Simulation summary

GaMg5Sn (P4/mmm), Si on the Ga site, 1-in-8 replacement / AM05 (remark: doubtful: it includes the strain energy of another functional's geometry) / substitution energy 0.20 eV
As2In5N2P (Cm), S on the As site, 1-in-6 replacement / r²SCAN / substitution energy -0.68 eV
AgAl8Ti2W (P4mm), Ge on the Al site (next to 8 Al and 4 W), 1-in-16 replacement / r²SCAN (remark: doubtful: the cells may be in different spin or electronic states, so their differences needn't come from the stated change) / substitution energy 1.03 eV
HfS2Se2Ta (Cm), As on the Se site (next to 3 Ta), 1-in-12 replacement / r²SCAN (remark: doubtful: it includes the strain energy of another functional's geometry) / substitution energy 1.14 eV
Co3RuSc4 (P4/mmm), Ta on the Sc site (next to 8 Co), 1-in-16 replacement / r²SCAN (remark: doubtful) / substitution energy -1.59 eV
Ge3Ni4Si5Ti4 (Pm), Co on the Ni site (site 1 of 4), 1-in-8 replacement / GGA-PBEsol / substitution energy 0.04 eV
Cd5HgTe6 (P1), Bi on the Cd site (site 4 of 5), 1-in-10 replacement / LDA (remark: doubtful: it includes the strain energy of another functional's geometry) / substitution energy 1.97 eV
hexagonal iron monogermanide, Rh on the Ge site (site 2 of 2), 1-in-18 replacement / PET-OMat-S (machine-learned potential) / substitution energy 0.72 eV
W4S7Te (Pm), Se substituting for S (site 7 of 7), 1 in 28 / PET-OMAD-S+D3(BJ) (machine-learned potential) / substitution energy 0.66 eV
Al4MnPt3Y2 (C222), Tl on the Al site (site 2 of 3), 1-in-12 replacement / r²SCAN / substitution energy 2.11 eV
Ba2Mg4In3Ga (C222), Sn substituting for In (4-fold site), 1 in 9 / PET-OMat-S (machine-learned potential) / substitution energy -0.44 eV
strontium thioaluminate (Cccm), Zn on the Al site, 1-in-12 replacement / r2SCAN+D3(BJ) / substitution energy 2.96 eV
Ba3Ta2O8 (R-3m), W substituting for Ta, 1 in 4 / r2SCAN+D3(BJ) / substitution energy 3.91 eV
In3Pd2 (P-3m1), Cd on the In site (6-fold site), 1-in-18 replacement / PET-OMAD-S (machine-learned potential) / substitution energy 0.20 eV
AgAlPdPt (P4mm), Cd on the Al site, 1-in-8 replacement / GGA-PBEsol / substitution energy 2.12 eV
Ge3Si3Sn4 (Cm), Bi on the Ge site (site 1 of 3), 1-in-9 replacement / PET-OMAD-S (machine-learned potential) / substitution energy 0.62 eV
strontium orthovanadate (R-3m), Ti on the Sr site (10-fold site), 1-in-6 replacement / r²SCAN / substitution energy 3.82 eV
dicalcium stannate (Pbam), As on the O site (4-fold site), 1-in-16 replacement / AM05 (remark: doubtful: it includes the strain energy of another functional's geometry) / substitution energy 6.47 eV
Ca2Co3O8 (C2/m), N on the O site (site 1 of 3), 1-in-16 replacement / HSE06 (remark: doubtful: the cell isn't fully relaxed) / substitution energy 4.12 eV
CdHg5S2Te4 (P3m1), Se on the Te site (site 3 of 4), 1-in-12 replacement / r²SCAN / substitution energy -0.23 eV
Cd4Mg3S6Se (Cm), As on the S site (site 2 of 6), 1-in-12 replacement / r2SCAN+D3(BJ) (remark: doubtful: it includes the strain energy of another functional's geometry) / substitution energy 3.38 eV
lanthanum orthoantimonate (C2/c), Ba on the La site, 1-in-8 replacement / SevenNet-l3i5 (machine-learned potential) / substitution energy 3.63 eV
Ba3ScNb2O9 (P-3m1), Ca substituting for Ba (site 2 of 2), 1 in 6 / GGA-PBEsol / substitution energy 0.69 eV
CsH6KSi (F-43m), In on the Si site, 1-in-8 replacement / LDA (remark: doubtful: it includes the strain energy of another functional's geometry) / substitution energy 2.89 eV